the reaction Cu(hfac)(cod)* → Cu(hfac)* + cod* on Al-terminated θ-CuAl2(001) precovered with 1.6 CH3CH(CH2)CH3 per nm², 1.83 nm² cell, cod: 1,5-cyclooctadiene, hfac: hexafluoroacetylacetonate by harmonic transition-state theory on RPBE//rev-vdW-DF2 (remark: the surface itself rearranges; an adsorbed state may be short-lived; it may split as it lands; the layer has a lower arrangement that the search missed; the saddle has no imaginary mode on a rigid slab; the layer rearranges into a lower form than its reference; may be too fast, as any rise to the separated fragments isn't counted; further bonds break past the saddle) -> log10 of the forward rate constant in s⁻¹ at 200 °C 6.3, log10 of the forward rate constant in s⁻¹ at 300 °C 7.6, log10 of the forward rate constant in s⁻¹ at 400 °C 8.4